Calculated properties

Calculations on AgGa5Te8 (P-42m, #111) with r2SCAN+rVV10 yield a calculated density of 5.69 g cm⁻³, an E_compound − E_competing phases of 6 meV per atom and a cohesive energy (E_coh) of 3.07 eV per atom.
With DFT (r2SCAN), we obtain for ordered Hf1.5Ti0.5N (Amm2, #38) a calculated density of 11.59 g cm⁻³, an E_compound − E_competing phases of 35 meV per atom, a cohesive energy (E_coh) of 6.91 eV per atom and a Fermi-level density of states of 0.42 per eV per atom.
With r2SCAN+rVV10, we obtain for Gd2NBr2 (P-3m1, #164) a calculated density of 7.05 g cm⁻³, an E_compound − E_competing phases of -7 meV per atom, a cohesive energy (E_coh) of 5.21 eV per atom and a Fermi-level density of states of 0.24 per eV per atom.
With r2SCAN+rVV10, we obtain for TaNi5 (C2/m, #12) a calculated density of 11.55 g cm⁻³, an E_compound − E_competing phases of 30 meV per atom, a cohesive energy (E_coh) of 5.68 eV per atom and a Fermi-level density of states of 0.68 per eV per atom.
Calculations on GdNbO4 (I41/a) with DFT (r2SCAN) yield a calculated density of 6.80 g cm⁻³, an E_compound − E_competing phases of -110 meV per atom and a cohesive energy (E_coh) of 7.05 eV per atom.
With DFT (r2SCAN), we obtain for Nd5Ga3 (I4/mcm) a calculated density of 6.83 g cm⁻³, an E_compound − E_competing phases of 14 meV per atom and a Fermi-level density of states of 0.99 per eV per atom.
Calculations on Pr24Mg7Bi (P4/mmm, #123) with DFT (r2SCAN) yield a calculated density of 6.01 g cm⁻³, an E_compound − E_competing phases of 51 meV per atom and a Fermi-level density of states of 1.10 per eV per atom.
With DFT-PBEsol, we obtain for Th31Zr (Pm-3m, #221) a calculated density of 12.57 g cm⁻³, an E_compound − E_competing phases of 14 meV per atom and a Fermi-level density of states of 1.27 per eV per atom.
With DFT (r2SCAN), we obtain for Mn3Zn11 (Immm) a calculated density of 7.14 g cm⁻³, an E_compound − E_competing phases of 55 meV per atom, a cohesive energy (E_coh) of 1.87 eV per atom and a Fermi-level density of states of 0.30 per eV per atom.
Calculations on LiNi2Se2 (P-3m1) with DFT (r2SCAN) yield a calculated density of 5.77 g cm⁻³, an E_compound − E_competing phases of 110 meV per atom, a cohesive energy (E_coh) of 3.72 eV per atom and a Fermi-level density of states of 0.66 per eV per atom.
With HSEsol, we obtain for Cu8Mg4Ge4PTe15 (Cm, #8) a calculated density of 5.45 g cm⁻³ and an E_compound − E_competing phases of 42 meV per atom.
Calculations on TiCoBi (F-43m, #216) with r2SCAN+rVV10 yield a calculated density of 9.88 g cm⁻³, an E_compound − E_competing phases of -17 meV per atom and a cohesive energy (E_coh) of 4.44 eV per atom.
With r2SCAN+rVV10, we obtain for TlAgTe2 (P4/nmm, #129) a calculated density of 8.02 g cm⁻³, an E_compound − E_competing phases of -4 meV per atom, a cohesive energy (E_coh) of 2.82 eV per atom and a Fermi-level density of states of 0.41 per eV per atom.
Calculations on SbTe2Se6 (C2/m, #12) with r2SCAN+D4 yield a calculated density of 5.70 g cm⁻³, an E_compound − E_competing phases of 40 meV per atom and a Fermi-level density of states of 0.29 per eV per atom.
Calculations on HfGe (Cmcm, #63) with DFT (r2SCAN) yield a calculated density of 11.51 g cm⁻³, a cohesive energy (E_coh) of 5.79 eV per atom and a Fermi-level density of states of 0.30 per eV per atom.
With r2SCAN+rVV10, we obtain for zinc thioaluminate (ZnAl2S4) (Fd-3m, #227) a calculated density of 3.30 g cm⁻³, an E_compound − E_competing phases of -39 meV per atom and a cohesive energy (E_coh) of 4.29 eV per atom. In experiments on it, the density is 3.306 g/cm³ (spinel, X-ray density).